First-principles data

At the r²SCAN+rVV10 level, a film of fcc Pd(110) on orthorhombic Sr2Nb2O7(010) (remark: this method failed a lab check: work of separation) shows a work of separation per unit area of 1.25 J/m^2.
According to r²SCAN+rVV10, a film of δ-ZnCl2(010) on hexagonal MoTe2(0001) has a work of separation per unit area of 0.199 J/m^2, a shortest nearest-neighbor distance across the interface of 3.71 Å and an interface dipole of 0.124 eV.
At the r²SCAN+rVV10 level, a film of tetragonal Hf5Te4(110) on fcc Au(100), lattice match 3 shows a work of separation per unit area of 1.75 J/m^2, a shortest nearest-neighbor distance across the interface of 2.76 Å and a contact potential across the interface of -1.67 eV.
At the r²SCAN+rVV10 level, a film of rhombohedral RbNdO2(10-14) on rhombohedral Al2O3(11-23) shows a work of separation per unit area of 1.92 J/m^2, a shortest nearest-neighbor distance across the interface of 1.75 Å and an interface dipole of -2.65 eV.